According to r2SCAN+rVV10, polar orthorhombic (Pca21) ZrO2 with Be on 3.12% of the cation sites and compensating vacancies on 1.56% of the O sites ((001) film at 0% biaxial strain, one quasi-random Zr31BeO63 cell) (remark: not checked against measurements) has a lattice constant a of 5.270 Å, a lattice constant b of 5.077 Å and a lattice constant c of 5.074 Å. At the HSE06 ΔSCF on r2SCAN geometries level, a N-for-C substitution neighboring a C-site vacancy (N_C–V_C) in 4H-SiC (4H polytype, charge +1, on the C site with 4 Si at 1.89 Å and the C site with 4 Si at 1.88 to 1.90 Å, atom: N with 4 Si at 1.88 to 1.90 Å, part of the defect) (remark: such values missed their lab check) shows a core-level N 1s binding-energy shift (relative to N on C's site at charge +1) of -0.22 eV. According to DFT-PBEsol, interstitial Li (Li_i) diffusion in rock-salt MgO (path: the lowest for long-range travel, charge +1) (remark: not checked against measurements) has a migration barrier of 1.36 eV, a migration volume (positive if pressure raises the barrier) of 3.8 Å³, a slope of the migration barrier with tensile biaxial strain in the (001) plane (minimum over orientations) of -222 meV/%, a slope of the migration barrier with tensile biaxial strain in the (001) plane (maximum over orientations) of 34 meV/%, a slope of the migration barrier with tensile strain under uniaxial stress along [110] (minimum over orientations) of -131 meV/% and a slope of the migration barrier with tensile strain under uniaxial stress along [110] (maximum over orientations) of 16 meV/%. According to optB88-vdW//rev-vdW-DF2, HCOOH* → COOH* + H* on Ir(111) precovered with 11.6 F/nm² (1.03 nm² cell) (remark: the same calculation in rev-vdW-DF2 missed its lab check on clean surfaces' barriers; any barrier to entering the layer is left out) has an energy of the transition state relative to the gas-phase reactant of -0.89 eV.